Calculated properties

Task: estimate the PET-MAD-S 1.6 (machine-learned potential) result for InGa2Sb3 in Imm2.
Answer: bulk modulus 45 GPa

Q: What does DFT (PBEsol) give for AlB2-type NbB₂ in P6/mmm?
A: The bulk modulus is 303 GPa.

Task: estimate the PET-OMat-S (machine-learned potential) result for Mn₃PtPdNi in Pmm2 (remark: not the ground state).
Answer: bulk modulus 117 GPa

Q: What does DFT (PBE) give for BeCd₂HgS₄ in Pm?
A: The bulk modulus is 58 GPa.

Q: What does PET-OMat-S (machine-learned potential) give for NaAgSe in P4/nmm?
A: The bulk modulus is 35 GPa.

Q: What does PET-OMat-S (machine-learned potential) give for RuCoPtSi₆ in P3m1?
A: The bulk modulus is 157 GPa.

Q: What does PET-OMat-S (machine-learned potential) give for AgCu₂Al in F4̄3m?
A: The bulk modulus is 116 GPa.

Task: estimate the DFT (PBEsol) result for Na₂Nb₄O₁₁ in C2/m.
Answer: bulk modulus 57 GPa